Computed values

crystal & case & functional & E_kin,⊥(SiF) at t = 103.52 fs [eV] & E_kin,⊥(SiF) at t = 129.67 fs [eV] \\
\hline
dimerized Si(100) (2×1) carrying 6.8 F atoms/nm² on former H sites of an adlayer of one H per dimer atom & recoil ejection of SiF from the surface, kick along the outward normal to the group SiF as a whole, which has 3 Si-Si bonds to the surface and whose Si lies 1.51 Å below the highest atom, 1.18 nm² cell at 0 K, one trajectory after a recoil of 8.461 eV & r2SCAN molecular dynamics & 1.04 & 0.82 \\